{"compound": "Al₂O₃ on (001) germanium", "system": "Ge dangling bond (backed by three Ge) with added F (charge 0; 0.1 Å into the amorphous Al2O3 from the interface; nearest its centre are F at 1.0 Å, Ge at 1.0 Å and O at 2.0 Å) in a stack", "method": "PBEsol on HSE06 geometries", "remark": "atoms' shifts narrowly missed their lab check; one small model of the interface; includes a wider rearrangement of the stack", "initial-state shift in the 2p binding energy of one germanium atom caused by the defect centered 1.0 Å away [eV]": 0.77, "initial-state shift in the 1s binding energy of one oxygen atom caused by the defect centered 2.0 Å away [eV]": 2.29, "initial-state shift in the 2p binding energy of one germanium atom caused by the defect centered 2.6 Å away [eV]": 0.04, "initial-state shift in the 2p binding energy of one aluminum atom caused by the defect centered 2.6 Å away [eV]": 0.11, "initial-state shift in the 1s binding energy of one oxygen atom caused by the defect centered 2.7 Å away [eV]": -0.09, "initial-state shift in the 2p binding energy of one germanium atom caused by the defect centered 2.8 Å away [eV]": 0.07}